First-principles data

Calculations on Nb2CAs (space group Pmc21) (at 4.5 GPa) with r2SCAN yield an average volume per atom of 15.7 Å³ per atom.